Computed values

Task: estimate the PBEsol result for a (010)-oriented Hf1 N3 Nb1 Ti1 surface (space group Imm2) (thickness t = 6.5 Å) (remark: doubtful).
Answer: density of states within about 0.2 eV of the Fermi level 0.369 states/eV per atom

Task: estimate the revPBE result for a (100)-oriented Hf1 Pt1 Si2 surface (space group Pmn2$_1$) (thickness t = 8.2 Å).
Answer: density of states within about 0.2 eV of the Fermi level 0.376 states/eV per atom

Task: estimate the r2SCAN result for ZrTiGe2Si2 (space group F222).
Answer: volume 16.2 Å³/atom

Q: What does PBEsol give for ordered Cd$_{0.75}$Zn$_{0.25}$S$_{0.5}$Se$_{0.5}$ (space group Cmm2)?
A: The volume is 24.8 Å³/atom.

Task: estimate the r2SCAN result for a (010)-oriented ordered Ta$_{0.5}$Nb$_{0.5}$As$_{0.5}$P$_{0.5}$ surface (space group Imm2) (thickness t = 5.1 Å).
Answer: work function 4.50 eV

Task: estimate the PBE result for a (100)-oriented tetragonal Sr$_2$MgWO$_6$ surface (thickness t = 8.4 Å).
Answer: ionization potential 5.30 eV

Q: What does revTPSS give for an Al$_{Si}$ center in ordered ZnSn$_{0.5}$Si$_{0.5}$O$_3$ (space group P2$_1$/c) (1-in-4 replacement)?
A: The calculated widest gap near the Fermi level is 2.326 eV and the calculated gap between filled and empty levels is 0.000 eV.

Task: estimate the HSE06@PBE result for Sb substituting for Si in GeSiO4 (space group C2221) (1 in 4).
Answer: calculated widest gap near the Fermi level 2.307 eV, calculated gap between filled and empty levels 1.684 eV, net spin moment of the cell 1 μB and largest spin moment on one atom 0.181 μB

Q: What does PBEsol give for the (110) surface of zinc-blende GaAs (space group F-43m) (4.0 Å film)?
A: The electron affinity is 3.73 eV.
As measured, it has an electron affinity of 4.07 eV (single crystal, (110) face, photoelectric threshold minus gap).

Q: What does optB86b-vdW give for a neutral Mg interstitial in Cd3MgSe4 (space group R-3m) (32-atom cell)?
A: The density of states within about 0.4 eV of the Fermi level is 0.089 states/eV per atom.

Q: What does r2SCAN give for Ti substituting for Hf (site 1 of 2) in Hf2MoSiC4 (space group P3m1) (1 in 8)?
A: The density of states within about 0.4 eV of the Fermi level is 0.449 states/eV per atom.

Q: What does PBE give for a free-standing 2D crystal of Br3 Cl1 F2 V2 (remark: doubtful)?
A: The work function is 5.82 eV.

Task: estimate the rev-vdW-DF2 result for a free-standing 2D crystal of Hf1 S1 Se1 (space group P2/m) (2 layers thick).
Answer: electron affinity 5.40 eV

Q: What does PW91 give for a (001)-oriented C3 Nb2 Ta1 surface (space group I4/mmm) (thickness t = 20.2 Å)?
A: The calculated band gap is 0.00 eV.

Q: What does PBEsol give for a neutral O$_{i}$ center in Cu1 O1 (space group P4$_2$/mmc) (supercell of 32 atoms)?
A: The density of states within about 0.4 eV of the Fermi level is 0.515 states/eV per atom.

Task: estimate the PBEsol result for the (110) surface of WNi4 (space group I4/m) (8.0 Å film).
Answer: work function 4.67 eV

Task: estimate the LDA result for a neutral Te$_{Se}$ center (site 2 of 2) in ordered CdSe$_{0.5}$Te$_{0.5}$ (space group P2) (24-atom supercell, elemental reference states).
Answer: formation energy 0.35 eV

Task: estimate the LDA result for a neutral V$_{Al}$ center (4-fold site) in sillimanite (Al$_2$SiO$_5$) (space group Pnma) (supercell of 32 atoms).
Answer: net spin moment of the cell 2.999 μB and largest spin moment on one atom 0.636 μB

Q: What does HSE06 give for Ag1 Br2 Cl4 Cs2 In1 (space group I4/mmm) (remark: doubtful: it includes the strain energy of another functional's geometry)?
A: The energy of mixing from Cs2AgInBr6 and Cs2AgInCl6 in the Fm-3m structure is 4.695 meV/atom.

Task: estimate the revTPSS result for a (010)-oriented ordered GeS$_{0.2}$Se$_{0.4}$Te$_{0.4}$ surface (space group Cm) (thickness t = 6.0 Å) (remark: doubtful: it includes the strain energy of another functional's geometry).
Answer: surface energy 0.33 J/m2

Q: What does MS2 give for a neutral Li$_{i}$ center in novgorodovaite (CaCH$_2$O$_3$Cl) (supercell of 32 atoms)?
A: The net spin moment of the cell is 1 μB and the largest spin moment on one atom is 0.167 μB.

Task: estimate the PBE result for a (010)-oriented ordered TaAs$_{0.5}$P$_{0.5}$ surface (space group Imm2) (thickness t = 6.8 Å).
Answer: surface energy 2.42 J/m2

Q: What does PBEsol give for As4 Sc1 Th3 (space group Pm$\bar{3}$m)?
A: The transverse speed of sound in a polycrystal is 2.419 km/s and the elastic Debye temperature is 273.9 K.

Task: estimate the LDA result for a neutral Ge vacancy (site 1 of 2) in SnGe2N4 (space group P21/m) (28-atom cell) (remark: doubtful).
Answer: calculated widest gap near the Fermi level 0.656 eV